DFT-r2SCAN predicts that SnCuNiY (F4̄3m, No. 216) has a Drude plasma energy ħΩ_p of 3.83 eV, a vF,rms of 5.05 ×10⁵ m/s and a ρλ of 17.4 ×10⁻¹⁶ Ω m². DFT-r2SCAN gives Ti6RhC4 (Cmcm) a Drude plasma energy ħΩ_p of 2.15 eV, a vF,rms of 2.66 ×10⁵ m/s, a ρλ of 31.2 ×10⁻¹⁶ Ω m², a minimum plasma energy ħω_p of 1.81 eV, a Drude plasma energy (maximum over directions) of 2.62 eV and a product of bulk resistivity and mean free path (ρ0λ) along the optimal axis of 23.4 ×10⁻¹⁶ Ω m². DFT-r2SCAN predicts that Ga₇Sr₂Ge (P4̄m2, No. 115) has a Drude plasma energy ħΩ_p of 5.20 eV, a vF,rms of 9.81 ×10⁵ m/s, a ρλ of 19.4 ×10⁻¹⁶ Ω m², a minimum plasma energy ħω_p of 1.96 eV, a Drude plasma energy (maximum over directions) of 6.21 eV and a product of bulk resistivity and mean free path (ρ0λ) along the optimal axis of 14.0 ×10⁻¹⁶ Ω m². DFT-r2SCAN predicts that InRh₆Y₅ (Immm, No. 71) has a Drude plasma energy ħΩ_p of 3.62 eV, a vF,rms of 4.92 ×10⁵ m/s, a ρλ of 20.0 ×10⁻¹⁶ Ω m², a minimum plasma energy ħω_p of 3.19 eV, a Drude plasma energy (maximum over directions) of 3.95 eV and a product of bulk resistivity and mean free path (ρ0λ) along the optimal axis of 17.2 ×10⁻¹⁶ Ω m². DFT-r2SCAN gives Sc2HfRu3 (P-3m1) a Drude plasma energy ħΩ_p of 5.87 eV, a vF,rms of 6.37 ×10⁵ m/s, a ρλ of 9.79 ×10⁻¹⁶ Ω m², a minimum plasma energy ħω_p of 5.77 eV, a Drude plasma energy (maximum over directions) of 6.08 eV and a product of bulk resistivity and mean free path (ρ0λ) along the optimal axis of 9.60 ×10⁻¹⁶ Ω m². DFT-r2SCAN predicts that Sn₃Mg₅Sr (Cmcm, No. 63) has a Drude plasma energy ħΩ_p of 1.19 eV, a vF,rms of 4.22 ×10⁵ m/s, a ρλ of 151 ×10⁻¹⁶ Ω m², a minimum plasma energy ħω_p of 0.91 eV, a Drude plasma energy (maximum over directions) of 1.45 eV and a product of bulk resistivity and mean free path (ρ0λ) along the optimal axis of 109 ×10⁻¹⁶ Ω m². r2SCAN+rVV10 gives AgInCr4Te8 (F-43m) a Drude plasma energy ħΩ_p of 0.41 eV, a vF,rms of 2.26 ×10⁵ m/s, a ρλ of 821 ×10⁻¹⁶ Ω m² and a transport spin polarization of -51 %. DFT-r2SCAN predicts that Ta2GaC (R3m) has a Drude plasma energy ħΩ_p of 5.14 eV, a vF,rms of 6.56 ×10⁵ m/s, a ρλ of 13.1 ×10⁻¹⁶ Ω m², a minimum plasma energy ħω_p of 2.57 eV, a Drude plasma energy (maximum over directions) of 6.03 eV and a product of bulk resistivity and mean free path (ρ0λ) along the optimal axis of 9.66 ×10⁻¹⁶ Ω m². DFT-r2SCAN predicts that Mn₅Si₃ (I4mm, No. 107) has a Drude plasma energy ħΩ_p of 1.77 eV, a vF,rms of 1.54 ×10⁵ m/s, a ρλ of 26.6 ×10⁻¹⁶ Ω m², a minimum plasma energy ħω_p of 1.48 eV, a Drude plasma energy (maximum over directions) of 1.90 eV and a product of bulk resistivity and mean free path (ρ0λ) along the optimal axis of 22.7 ×10⁻¹⁶ Ω m². DFT-r2SCAN predicts that LaHfRh2 (P4/mmm) has a Drude plasma energy ħΩ_p of 4.49 eV, a vF,rms of 4.33 ×10⁵ m/s, a ρλ of 11.5 ×10⁻¹⁶ Ω m², a minimum plasma energy ħω_p of 4.43 eV, a Drude plasma energy (maximum over directions) of 4.61 eV and a product of bulk resistivity and mean free path (ρ0λ) along the optimal axis of 10.9 ×10⁻¹⁶ Ω m². DFT-r2SCAN predicts that AuPd₉Sc₂ (P4/mmm, No. 123) has a Drude plasma energy ħΩ_p of 3.58 eV, a vF,rms of 2.86 ×10⁵ m/s, a ρλ of 13.8 ×10⁻¹⁶ Ω m², a minimum plasma energy ħω_p of 2.84 eV, a Drude plasma energy (maximum over directions) of 3.90 eV and a product of bulk resistivity and mean free path (ρ0λ) along the optimal axis of 12.3 ×10⁻¹⁶ Ω m². DFT-r2SCAN predicts that GaZn₂Au₆ (C2/m, No. 12) has a Drude plasma energy ħΩ_p of 7.24 eV, a vF,rms of 10.9 ×10⁵ m/s, a ρλ of 10.7 ×10⁻¹⁶ Ω m², a minimum plasma energy ħω_p of 6.95 eV, a Drude plasma energy (maximum over directions) of 7.54 eV and a product of bulk resistivity and mean free path (ρ0λ) along the optimal axis of 9.86 ×10⁻¹⁶ Ω m². DFT-r2SCAN predicts that RhPtIn (P63/mmc) has a Drude plasma energy ħΩ_p of 3.78 eV, a vF,rms of 3.79 ×10⁵ m/s, a ρλ of 15.5 ×10⁻¹⁶ Ω m², a minimum plasma energy ħω_p of 3.02 eV, a Drude plasma energy (maximum over directions) of 4.96 eV and a product of bulk resistivity and mean free path (ρ0λ) along the optimal axis of 9.81 ×10⁻¹⁶ Ω m². DFT-r2SCAN gives AlZn₂Ca₂ (Immm, No. 71) a Drude plasma energy ħΩ_p of 4.55 eV, a vF,rms of 6.70 ×10⁵ m/s, a ρλ of 16.8 ×10⁻¹⁶ Ω m², a minimum plasma energy ħω_p of 3.72 eV, a Drude plasma energy (maximum over directions) of 5.07 eV and a product of bulk resistivity and mean free path (ρ0λ) along the optimal axis of 14.1 ×10⁻¹⁶ Ω m². DFT-r2SCAN gives RhRuYSi₂ (I4̄m2, No. 119) a Drude plasma energy ħΩ_p of 4.97 eV, a vF,rms of 6.99 ×10⁵ m/s, a ρλ of 14.1 ×10⁻¹⁶ Ω m², a minimum plasma energy ħω_p of 4.30 eV, a Drude plasma energy (maximum over directions) of 6.09 eV and a product of bulk resistivity and mean free path (ρ0λ) along the optimal axis of 9.60 ×10⁻¹⁶ Ω m². r2SCAN+rVV10 gives CaAg₂Cs₃Cl₉ (P3̄m1, No. 164) a Drude plasma energy ħΩ_p of 0.93 eV, a vF,rms of 1.83 ×10⁵ m/s, a ρλ of 114 ×10⁻¹⁶ Ω m², a minimum plasma energy ħω_p of 0.59 eV, a Drude plasma energy (maximum over directions) of 1.06 eV and a product of bulk resistivity and mean free path (ρ0λ) along the optimal axis of 92.5 ×10⁻¹⁶ Ω m². DFT-r2SCAN predicts that Pt₂Sc₇Te₂ (Imm2, No. 44) has a Drude plasma energy ħΩ_p of 2.07 eV, a vF,rms of 2.20 ×10⁵ m/s, a ρλ of 27.9 ×10⁻¹⁶ Ω m², a minimum plasma energy ħω_p of 0.72 eV, a Drude plasma energy (maximum over directions) of 3.34 eV and a product of bulk resistivity and mean free path (ρ0λ) along the optimal axis of 11.2 ×10⁻¹⁶ Ω m². DFT-r2SCAN predicts that La4Cu3Si (Pmm2) has a Drude plasma energy ħΩ_p of 1.94 eV, a vF,rms of 2.08 ×10⁵ m/s, a ρλ of 31.1 ×10⁻¹⁶ Ω m², a minimum plasma energy ħω_p of 0.70 eV, a Drude plasma energy (maximum over directions) of 2.44 eV and a product of bulk resistivity and mean free path (ρ0λ) along the optimal axis of 20.7 ×10⁻¹⁶ Ω m². DFT-r2SCAN predicts that Ga₂CuPdLa (P4/nmm, No. 129) has a Drude plasma energy ħΩ_p of 4.84 eV, a vF,rms of 5.03 ×10⁵ m/s, a ρλ of 11.4 ×10⁻¹⁶ Ω m², a minimum plasma energy ħω_p of 3.59 eV, a Drude plasma energy (maximum over directions) of 5.36 eV and a product of bulk resistivity and mean free path (ρ0λ) along the optimal axis of 9.10 ×10⁻¹⁶ Ω m². DFT-r2SCAN predicts that Zn₃IrSc₆ (P2₁/m, No. 11) has a Drude plasma energy ħΩ_p of 1.66 eV, a vF,rms of 1.81 ×10⁵ m/s, a ρλ of 36.2 ×10⁻¹⁶ Ω m², a minimum plasma energy ħω_p of 1.44 eV, a Drude plasma energy (maximum over directions) of 1.87 eV and a product of bulk resistivity and mean free path (ρ0λ) along the optimal axis of 29.8 ×10⁻¹⁶ Ω m². DFT-r2SCAN gives ScRhSn4 (I4/mcm) a Drude plasma energy ħΩ_p of 2.91 eV, a vF,rms of 4.59 ×10⁵ m/s, a ρλ of 28.5 ×10⁻¹⁶ Ω m², a minimum plasma energy ħω_p of 2.86 eV, a Drude plasma energy (maximum over directions) of 2.93 eV and a product of bulk resistivity and mean free path (ρ0λ) along the optimal axis of 28.4 ×10⁻¹⁶ Ω m². DFT-r2SCAN gives Zn₆AgPd (P6̄m2, No. 187) a Drude plasma energy ħΩ_p of 8.27 eV, a vF,rms of 12.0 ×10⁵ m/s, a ρλ of 8.91 ×10⁻¹⁶ Ω m², a minimum plasma energy ħω_p of 8.06 eV, a Drude plasma energy (maximum over directions) of 8.69 eV and a product of bulk resistivity and mean free path (ρ0λ) along the optimal axis of 8.20 ×10⁻¹⁶ Ω m². DFT-r2SCAN predicts that Zn₂Rb₂F₇ (Cmmm, No. 65) has a Drude plasma energy ħΩ_p of 1.30 eV, a vF,rms of 3.12 ×10⁵ m/s, a ρλ of 90.8 ×10⁻¹⁶ Ω m², a minimum plasma energy ħω_p of 0.14 eV, a Drude plasma energy (maximum over directions) of 2.24 eV and a product of bulk resistivity and mean free path (ρ0λ) along the optimal axis of 30.6 ×10⁻¹⁶ Ω m². DFT-r2SCAN predicts that Pt₃Ni₅ (P4/mmm, No. 123) has a Drude plasma energy ħΩ_p of 6.58 eV, a vF,rms of 4.32 ×10⁵ m/s, a ρλ of 6.41 ×10⁻¹⁶ Ω m², a minimum plasma energy ħω_p of 5.78 eV, a Drude plasma energy (maximum over directions) of 6.95 eV and a product of bulk resistivity and mean free path (ρ0λ) along the optimal axis of 5.64 ×10⁻¹⁶ Ω m². DFT-r2SCAN predicts that AuV₃C (Pm3̄m, No. 221) has a Drude plasma energy ħΩ_p of 1.61 eV, a vF,rms of 2.04 ×10⁵ m/s and a ρλ of 41.6 ×10⁻¹⁶ Ω m². DFT-r2SCAN gives Al₃Cu₂FeZr₂Hf (Amm2, No. 38) a Drude plasma energy ħΩ_p of 1.83 eV, a vF,rms of 1.65 ×10⁵ m/s, a ρλ of 26.8 ×10⁻¹⁶ Ω m², a minimum plasma energy ħω_p of 1.58 eV, a Drude plasma energy (maximum over directions) of 1.97 eV and a product of bulk resistivity and mean free path (ρ0λ) along the optimal axis of 21.7 ×10⁻¹⁶ Ω m². DFT-r2SCAN predicts that epsilon carbide (Fe₃C) has a Drude plasma energy ħΩ_p of 3.70 eV, a vF,rms of 3.14 ×10⁵ m/s, a ρλ of 13.8 ×10⁻¹⁶ Ω m², a minimum plasma energy ħω_p of 3.46 eV, a Drude plasma energy (maximum over directions) of 4.14 eV and a product of bulk resistivity and mean free path (ρ0λ) along the optimal axis of 11.5 ×10⁻¹⁶ Ω m². DFT-r2SCAN predicts that Pd₃Si (C2/m, No. 12) has a Drude plasma energy ħΩ_p of 2.31 eV, a vF,rms of 4.55 ×10⁵ m/s, a ρλ of 44.8 ×10⁻¹⁶ Ω m², a minimum plasma energy ħω_p of 2.09 eV, a Drude plasma energy (maximum over directions) of 2.49 eV and a product of bulk resistivity and mean free path (ρ0λ) along the optimal axis of 41.0 ×10⁻¹⁶ Ω m². DFT-r2SCAN predicts that PtCoLa₂N (P4/mmm, No. 123) has a Drude plasma energy ħΩ_p of 3.47 eV, a vF,rms of 5.31 ×10⁵ m/s, a ρλ of 22.4 ×10⁻¹⁶ Ω m², a minimum plasma energy ħω_p of 3.16 eV, a Drude plasma energy (maximum over directions) of 4.02 eV and a product of bulk resistivity and mean free path (ρ0λ) along the optimal axis of 17.2 ×10⁻¹⁶ Ω m². DFT-r2SCAN gives ScLaGe (P4/nmm, No. 129) a Drude plasma energy ħΩ_p of 2.32 eV, a vF,rms of 3.05 ×10⁵ m/s, a ρλ of 30.5 ×10⁻¹⁶ Ω m², a minimum plasma energy ħω_p of 2.27 eV, a Drude plasma energy (maximum over directions) of 2.34 eV and a product of bulk resistivity and mean free path (ρ0λ) along the optimal axis of 30.2 ×10⁻¹⁶ Ω m². DFT-r2SCAN gives BiZn₆Ag₆ (Immm, No. 71) a Drude plasma energy ħΩ_p of 4.40 eV, a vF,rms of 6.98 ×10⁵ m/s, a ρλ of 18.8 ×10⁻¹⁶ Ω m², a minimum plasma energy ħω_p of 3.85 eV, a Drude plasma energy (maximum over directions) of 4.67 eV and a product of bulk resistivity and mean free path (ρ0λ) along the optimal axis of 16.9 ×10⁻¹⁶ Ω m². DFT-r2SCAN predicts that GaAuCuMn (F4̄3m, No. 216) has a Drude plasma energy ħΩ_p of 6.95 eV, a vF,rms of 8.99 ×10⁵ m/s, a ρλ of 9.98 ×10⁻¹⁶ Ω m² and a transport spin polarization of 49 %.